Simulation summary

- (110) Hf3TaFe4 surface in #123, thickness t = 8.7 Å: DFT (PBEsol) computed bandgap 0.00 eV
- (001) Hf2RuAu6 surface in #12, thickness t = 12.4 Å: DFT (PBEsol) computed bandgap 0.00 eV
- Ag5Cu in #123: HISS computed bandgap 0.00 eV
- (001) NbPtSi surface in #62, thickness t = 7.4 Å: r²SCAN+rVV10 computed bandgap 0.00 eV
- HfSnTaSe6 in #146: HSE06+D3(BJ) computed bandgap 0.00 eV
- TiGa2, thin (001)-oriented layer, thickness ≈ 12 Å, Ge substituted for the outermost Ga: DFT (r2SCAN) computed bandgap 0.00 eV
- (101) Nb5AlSn2 surface in #140, thickness t = 11.6 Å: HISS computed bandgap 0.00 eV
- (11-20) KLiRhF6 surface in #149, thickness t = 7.8 Å: DFT (r2SCAN) (remark: doubtful: the gap is so narrow that the bands may be crossed or inverted) computed bandgap 0.06 eV